First-principles data

The reaction O-H* + Hf(NO3)4 → O-Hf(NO3)3* + HNO3 at a full inhibitor layer of aniline (bound by aniline + OH* → C6H6N* + H2O; 4.2 per nm²) on non-crystalline HfO₂ with 6.7 surface OH groups per square nanometer (simulation cell cross-section 1.19 nm²) was studied in rev-vdW-DF2//r2SCAN+rVV10 (remark: not checked against measurements; a surface atom is drawn up, over an unknown barrier; from a constrained structure, not a true saddle; one patch of a glass that a learned potential made; the top may be a constrained point on the way into the layer), where its ETS − E(separated reactants) equals 1.55 eV and its increase in TS energy caused by the inhibitor, relative to the uninhibited surface, each at its best site equals 2.68 eV.
Within r2SCAN+rVV10, the reaction [C6H6N]* + Ru(acac)2(CO)2 → acac* + [C6H6N]Ru(acac)(CO)2 (Ru(acac)2(CO)2 = bis(acetylacetonato)dicarbonylruthenium) at a full inhibitor layer of aniline (bound by aniline → C6H6N* + ½ H2; 5.4 per nm²) on bare Cu(111) (1.48 nm² cell) (remark: not checked against measurements; a surface atom is drawn up, over an unknown barrier; from a constrained structure, not a true saddle) is found to have an ETS − E(separated reactants) of 2.80 eV and an activation energy from the adsorbed state of 3.33 eV.
The reaction O-H* + HfCl4 → O-HfCl3* + HCl at a full inhibitor layer of bis(dimethylamino)dimethylsilane (bound by SiMe2(NMe2)2 + H* → SiC4H12N* + C2H7N; 2.0 per nm²), less one molecule per cell, on amorphous MoO₃ with 4.1 OH/nm² (model of the native oxide on Mo) (simulation cell cross-section 1.46 nm²) was studied in HSE06-D3(BJ)//r2SCAN+rVV10 (remark: not checked against measurements; an unconfirmed saddle; one patch of a glass that a learned potential made), where its ETS − E(separated reactants) equals -0.55 eV, its activation energy from the adsorbed state equals 0.62 eV and its increase in TS energy caused by the inhibitor, relative to the uninhibited surface, each at its best site equals -0.04 eV.
Within r2SCAN+rVV10, the reaction [C6H5O]* + Ru(tmm)(CO)3 → [C6H5O]Ru(tmm)(CO)2* + CO (Ru(tmm)(CO)3 = tricarbonyl(trimethylenemethane)ruthenium) at a full inhibitor layer of phenol (bound by phenol → C6H5O* + ½ H2; 2.5 per nm²) on bare (0001) face of ruthenium (simulation cell cross-section 1.57 nm²) (remark: not checked against measurements) is found to have an ETS − E(separated reactants) of 1.21 eV, an activation energy from the adsorbed state of 1.83 eV, an energy change of reaction from isolated reactants to adsorbed products of 0.73 eV and a reaction energy between isolated reactants and isolated products of 0.92 eV.
The reaction [C2H3O2]* + Hf(NMe2)4 → NMe2* + [C2H3O2]Hf(NMe2)3* (Hf(NMe2)4 = tetrakis(dimethylamido)hafnium) at a full inhibitor layer of acetic acid (bound by AcOH → C2H3O2* + ½ H2; 7.2 per nm²) on bare (111) face of platinum (simulation cell cross-section 1.67 nm²) was studied in rev-vdW-DF2//r2SCAN+rVV10 (remark: not checked against measurements; a structure isn't fully relaxed; from a constrained structure, not a true saddle), where its ETS − E(separated reactants) equals 3.17 eV and its activation energy from the adsorbed state equals 3.63 eV.
Within HSE06-D3(BJ)//r2SCAN+rVV10, the reaction [C6H5O]* + HfCl4 → Cl* + [C6H5O]HfCl3 at a full inhibitor layer of phenol (bound by phenol + OH* → C6H5O* + H2O; 4.1 per nm²), less one molecule per cell, on non-crystalline SiO₂ with 4.1 surface OH groups per square nanometer (simulation cell cross-section 1.45 nm²) (remark: not checked against measurements; an unconfirmed saddle; one patch of a glass that a learned potential made; the slab has a lower form) is found to have an ETS − E(separated reactants) of 0.73 eV and an activation energy from the adsorbed state of 1.45 eV.
Within r2SCAN+rVV10, the reaction O-H* + MoO2Cl2 → O-MoOCl2(OH)* on hydroxylated hexagonal La₂O₃(0001) (10.0 OH/nm²) (simulation cell cross-section 1.20 nm²) (remark: this method missed its lab check on barriers; a higher saddle may lie on the way; other bonds change too; the saddle may be that of another motion; the slab has a lower form; the surface has many forms, and lower ones may exist) is found to have an ETS − E(separated reactants) of -2.28 eV.
The reaction Ru(EtCp)(dmpd) → C14H19Ru* + H* (by C-H scission; Ru(EtCp)(dmpd) = (2,4-dimethylpentadienyl)(ethylcyclopentadienyl)ruthenium) on clean (001) surface of C54-type TiSi₂ (simulation cell cross-section 1.57 nm²) was studied in RPBE//r2SCAN+rVV10 (remark: r2SCAN+rVV10 missed its lab check on barriers; a higher saddle may lie on the way; the slab has a lower form), where its ETS − E(separated reactants) equals 0.49 eV.